First-principles data

When Ni [Fm-3m, no. 225] (fully relaxed (001)[100] shear deformation) is calculated with RPBE, the τ_true at shear strain γ = 1.4% is 1.67 GPa, the τ_true at shear strain γ = 3.5% is 4.08 GPa, the τ_true at shear strain γ = 7% is 7.47 GPa, the τ_true at shear strain γ = 10.5% is 9.43 GPa, the τ_true at shear strain γ = 12.2% is 9.73 GPa and the τ_true at shear strain γ = 14% is 9.55 GPa.

When ZrB2 [P6/mmm, no. 191] (AlB2-type, (11-22)[-1-123] shear, other stress components relaxed) is calculated with r2SCAN meta-GGA, the τ_true at shear strain γ = 42% is 39.2 GPa.

We ran GGA-PBEsol on Ru [P63/mmc, no. 194] (fully relaxed (10-10)[-12-10] shear deformation) and found that its τ_true at shear strain γ = 1.4% is 2.92 GPa, its τ_true at shear strain γ = 3.5% is 7.27 GPa, its τ_true at shear strain γ = 7% is 14.1 GPa and its τ_true at shear strain γ = 10.5% is 19.6 GPa.

We ran GGA-PBEsol on TaN [P-6m2] (WC-type structure, in shear on (0001) along [2-1-10], other stresses relaxed) (remark: past the first instability in r2SCAN) and found that its τ_true at shear strain γ = 17.5% is 35.6 GPa, its τ_true at shear strain γ = 21% is 38.5 GPa, its τ_true at shear strain γ = 24.5% is 39.6 GPa, its τ_true at shear strain γ = 26.2% is 38.8 GPa and its τ_true at shear strain γ = 28% is 37.3 GPa.

We ran GGA-PBEsol on NiSi [Pnma] (MnP-type structure, axes b < a < c, in shear on (101) along [010], other stresses relaxed) (remark: not well converged with the k-mesh, so an early peak may not be real) and found that its τ_true at shear strain γ = 1.4% is 1.79 GPa, its τ_true at shear strain γ = 3.5% is 4.46 GPa, its τ_true at shear strain γ = 7% is 8.69 GPa, its τ_true at shear strain γ = 8.8% is 10.5 GPa, its τ_true at shear strain γ = 10.5% is 12.0 GPa and its τ_true at shear strain γ = 11.4% is 12.5 GPa.

When a periodically ordered alloy containing 1 Y_Al per 8 Al lattice sites in AlN [P63mc, no. 186] (hexagonal wurtzite, P3m1-symmetric Al7YN8 cell with no net charge, shear deformation in the (10-10)[-12-10] system, otherwise stress-free) is calculated with GGA-PBEsol, the τ_true at shear strain γ = 1.4% is 1.18 GPa, the τ_true at shear strain γ = 3.5% is 2.90 GPa, the τ_true at shear strain γ = 7% is 5.48 GPa, the τ_true at shear strain γ = 10.5% is 7.58 GPa, the τ_true at shear strain γ = 14% is 9.16 GPa and the τ_true at shear strain γ = 17.5% is 10.3 GPa.

When BAs [F-43m, no. 216] (fully relaxed (111)[-1-12] shear deformation) is calculated with r2SCAN meta-GGA, the τ_true at shear strain γ = 1.4% is 1.75 GPa, the τ_true at shear strain γ = 3.5% is 4.46 GPa, the τ_true at shear strain γ = 7% is 9.18 GPa, the τ_true at shear strain γ = 10.5% is 14.1 GPa, the τ_true at shear strain γ = 14% is 18.9 GPa and the τ_true at shear strain γ = 17.5% is 23.6 GPa.

We ran RPBE on MoSi2 [I4/mmm] (C11b structure, in shear on (011) along [100], other stresses relaxed) and found that its τ_true at shear strain γ = 1.4% is 2.58 GPa, its τ_true at shear strain γ = 3.5% is 6.42 GPa, its τ_true at shear strain γ = 7% is 12.5 GPa, its τ_true at shear strain γ = 10.5% is 18.1 GPa and its τ_true at shear strain γ = 14% is 22.4 GPa.

When an ordered alloy with Si on 1 of 2 Ge sites in Ge [Fd-3m] (neutral GeSi cell of symmetry F-43m, in shear on (111) along [11-2], other stresses relaxed) is calculated with RPBE, the τ_true at shear strain γ = 21% is 6.25 GPa, the τ_true at shear strain γ = 24.5% is 6.41 GPa, the τ_true at shear strain γ = 28% is 6.51 GPa, the τ_true at shear strain γ = 29.9% is 6.55 GPa, the τ_true at shear strain γ = 31.5% is 6.53 GPa and the τ_true at shear strain γ = 33.2% is 6.41 GPa.

When SiO2 [P3121] (α-quartz structure, in shear on (01-11) along [-12-1-3], other stresses relaxed) is calculated with GGA-PBEsol (remark: the indices depend on the axes' setting, which may be turned 180° about c from the usual one), the τ_true at shear strain γ = 42% is 14.0 GPa, the τ_true at shear strain γ = 43.6% is 14.1 GPa, the τ_true at shear strain γ = 45.5% is 13.9 GPa and the τ_true at shear strain γ = 49% is 15.4 GPa.

When LiTaO3 [R3c, no. 161] (LiNbO3-type, (0001)[-1100] shear, other stress components relaxed) is calculated with RPBE, the τ_true at shear strain γ = 1.4% is 0.96 GPa, the τ_true at shear strain γ = 3.5% is 2.51 GPa, the τ_true at shear strain γ = 7% is 5.05 GPa, the τ_true at shear strain γ = 8.8% is 6.08 GPa, the τ_true at shear strain γ = 10.5% is 6.88 GPa and the τ_true at shear strain γ = 11.3% is 6.95 GPa.

When CdTe [F-43m, no. 216] (fully relaxed (111)[1-10] shear deformation) is calculated with RPBE, the τ_true at shear strain γ = 42% is 2.25 GPa and the τ_true at shear strain γ = 45.5% is 2.04 GPa.

When GaN [P63mc] (wurtzite structure, in shear on (10-11) along [-12-10], other stresses relaxed) is calculated with r2SCAN meta-GGA, the τ_true at shear strain γ = 1.4% is 1.51 GPa, the τ_true at shear strain γ = 3.5% is 3.81 GPa, the τ_true at shear strain γ = 7% is 7.56 GPa, the τ_true at shear strain γ = 10.5% is 11.1 GPa, the τ_true at shear strain γ = 14% is 14.3 GPa and the τ_true at shear strain γ = 17.5% is 17.2 GPa.

We ran r2SCAN meta-GGA on Au [Fm-3m] (in shear on (110) along [1-10], other stresses relaxed) (remark: so low a stress is rough, and there may be a later peak) and found that its τ_true at shear strain γ = 1.4% is 0.14 GPa, its τ_true at shear strain γ = 3.5% is 0.35 GPa, its τ_true at shear strain γ = 7% is 0.61 GPa, its τ_true at shear strain γ = 10.5% is 0.73 GPa, its τ_true at shear strain γ = 12.2% is 0.76 GPa and its τ_true at shear strain γ = 14% is 0.77 GPa.

When InP [F-43m, no. 216] (fully relaxed (001)[110] shear deformation) is calculated with RPBE, the τ_true at shear strain γ = 35% is 7.42 GPa.

When an ordered alloy with C on 1 of 8 Si sites in Si [Fd-3m] (neutral Si7C cell of symmetry P-43m, in shear on (111) along [11-2], other stresses relaxed) is calculated with GGA-PBEsol, the τ_true at shear strain γ = 1.4% is 0.82 GPa, the τ_true at shear strain γ = 3.5% is 1.95 GPa, the τ_true at shear strain γ = 7% is 3.51 GPa, the τ_true at shear strain γ = 10.5% is 4.55 GPa, the τ_true at shear strain γ = 14% is 5.10 GPa and the τ_true at shear strain γ = 17.5% is 5.53 GPa.

We ran GGA-PBEsol on CoSi2 [Fm-3m, no. 225] (fluorite phase, (001)[100] shear deformation with the remaining strain components free to relax) and found that its τ_true at shear strain γ = 1.4% is 1.34 GPa, its τ_true at shear strain γ = 3.5% is 3.19 GPa and its τ_true at shear strain γ = 7% is 5.48 GPa.

We ran GGA-PBEsol on W [Im-3m] (in shear on (112) along [-1-11], other stresses relaxed) and found that its τ_true at shear strain γ = 19.2% is 18.1 GPa and its τ_true at shear strain γ = 21% is 17.4 GPa.